Computed values

PbH4 in I-43m; MACE-MPA-0+D3(BJ) (machine-learned potential); formation energy: 0.42 eV/atom
rhombohedral VAuO3 in R-3, no. 148; SCAN; formation energy: -1.54 eV/atom
Ga2InAs2Sb in P3m1; r2SCAN meta-GGA; formation energy: -0.29 eV/atom
NiTa2O6 in Cmmm; rMS-RPBEl (remark: not the ground state; doubtful: it includes the strain energy of another functional's geometry); formation energy: -2.17 eV/atom
Cs2SrCdSb2 in P-4m2; HSE06 hybrid DFT; formation energy: -0.71 eV/atom
monoclinic HgZnSSe in P2/m, no. 10; DFT-LDA (remark: doubtful: it includes the strain energy of another functional's geometry); formation energy: -0.25 eV/atom
orthorhombic ordered InTe0.5Se0.5 in Fmmm, no. 69; r2SCAN meta-GGA; formation energy: -0.46 eV/atom
rhombohedral Cr2Ti2HfN5 in R3m, no. 160; r2SCAN meta-GGA; formation energy: -1.45 eV/atom